{"formula": "IrK2NaO4", "sg": "I-4, no. 82", "xc": "DFT (r2SCAN)", "V_zz(Na) [×10²¹ V/m²]": -0.34, "η_Q(Na)": 0.00, "abs(C_Q) for Na [MHz]": 0.843, "highest-frequency Na NQR line [MHz]": 0.421, "V_zz(O) [×10²¹ V/m²]": 2.75, "η_Q(O)": 0.54}
{"formula": "Cu5Au6As", "sg": "Immm", "xc": "DFT (r2SCAN)", "DOS at E_F [per eV per atom]": 0.28}
{"formula": "Cs4CaNi3F12", "sg": "R-3m", "xc": "r²SCAN+U", "μ_0M [T]": 0.21}
{"formula": "CoFLiO4S", "sg": "P-1, no. 2", "xc": "r²SCAN+U shifted to the HSE06 gap", "photon energy at which the direct absorption coefficient reaches 1 μm⁻¹ [eV]": 5.69, "calculated absorption threshold measured from the band-gap energy [eV]": 0.74, "photon energy at which the direct absorption coefficient reaches 10 μm⁻¹ [eV]": 7.20, "α at 589 nm (direct transitions only) [per μm]": 0.00, "theoretical maximum power conversion efficiency of a 0.5 μm thick solar cell from direct absorption [%]": 0.0}
{"formula": "σ-Ni2O7P2", "sg": "P21/c, no. 14", "xc": "r²SCAN+U", "d ln M/d ln V": 0.01, "incompressibility K [GPa]": 136}
{"formula": "Ca4LaS5", "sg": "I4/mmm, no. 139", "xc": "DFT (r2SCAN)", "electron occupation of the 5d subshell per lanthanum atom": 2.2, "electron occupation of the 4f subshell per lanthanum atom": 0.2, "E_F-referenced center of mass of the occupied La 4f partial DOS [eV]": -3.46, "electron occupation of the 3p subshell per sulfur atom": 5.2, "E_F-referenced center of mass of the occupied S 3p partial DOS [eV]": -4.36}
{"formula": "Co2CuLa4", "sg": "Cmcm, no. 63", "xc": "DFT (r2SCAN)", "unscreened intraband plasma energy [eV]": 2.56, "smallest eigenvalue of the unscreened plasma frequency tensor [eV]": 2.27, "energy of the lowest plasmon mode [eV]": 10.03, "−Re(ε)/Im(ε) at a wavelength of 633 nm": 0.30, "solar absorptivity of the opaque material [%]": 37, "luminous transmittance of a 10 nm thick film [%]": 21}
{"formula": "Cu3GaS4", "sg": "I-42m", "xc": "DFT (r2SCAN)", "abs(C_Q) for S [MHz]": 7.77, "highest-frequency S NQR line [MHz]": 3.90}
{"formula": "La2MgSr", "sg": "P4mm, no. 99", "xc": "DFT (r2SCAN)", "⟨ε_2^inter⟩ (800–2500 nm)": 44}
{"formula": "KO2Pt", "sg": "Cmcm, no. 63", "xc": "DFT (r2SCAN)", "Pt–O nearest-neighbor distance [Å]": 1.97, "K–O nearest-neighbor distance [Å]": 2.68}
{"formula": "GaGdZn", "sg": "P63/mmc, no. 194", "xc": "DFT (r2SCAN)", "Gd 5d contribution to N(E_F) in states per eV per Gd atom": 0.87, "Gd 4f contribution to N(E_F) in states per eV per Gd atom": 0.036, "Zn 3d contribution to N(E_F) in states per eV per Zn atom": 0.018, "Ga 4s contribution to N(E_F) in states per eV per Ga atom": 0.007, "Ga 4p contribution to N(E_F) in states per eV per Ga atom": 0.49}
{"formula": "Co6GeMn5", "sg": "Immm, no. 71", "xc": "DFT (r2SCAN)", "bulk modulus [GPa]": 207}
{"formula": "Cu2HgGeSe2S2", "sg": "C2", "xc": "DFT (r2SCAN)", "mean Bader atomic volume of copper [Å³]": 14.6, "mean Bader atomic volume of mercury [Å³]": 24.8, "mean Bader atomic volume of germanium [Å³]": 15.2, "mean Bader atomic volume of selenium [Å³]": 27.4, "mean Bader atomic volume of sulfur [Å³]": 24.0}
{"formula": "CaLaSe4Y2", "sg": "P2/m, no. 10", "xc": "r²SCAN+rVV10", "ε″ (interband, 3 eV)": 1.0, "ε″ (interband, 5 eV)": 6.4}
{"formula": "Al4HfNi2Sc", "sg": "Amm2, no. 38", "xc": "DFT (r2SCAN)", "shear modulus [GPa]": 85.7, "elastic modulus [GPa]": 211, "ν": 0.23, "volumetric mass density [g/cc]": 6.01, "incompressibility K [GPa]": 130, "Ranganathan–Ostoja-Starzewski anisotropy index": 0.56}
{"formula": "AsCdNi2O6", "sg": "P1, no. 1", "xc": "r²SCAN+U", "atomic volume [Å³/atom]": 10.3}